DFT results

At the r2SCAN ΔSCF on r2SCAN+rVV10 geometries level, a surface O atom (bonded to Mo of the adsorbate; 4.3 Å above the adsorbate-free surface's top heavy atom) beside reacted MoF6 (split into F5MoO (with O from the slab, on Hf) and F (on Hf)) on hydroxylated monoclinic HfO2(001), with 7.6 bridging OH per nm² (coverage 0.95 per nm²) (remark: its lab check passed, but had no case like this; other products may be lower; less sure, as electrons probably drifted into a level that the hole pulls down) shows an O 1s core ionization energy (relative to the vacuum level of the surface with no adsorbate, calibrated using one experimental peak) of 537.50 eV, an O 1s binding energy shift relative to the substrate peak of 2.20 eV and a final-state term of ΔE<sub>B</sub>(O 1s) relative to the substrate peak of 0.37 eV.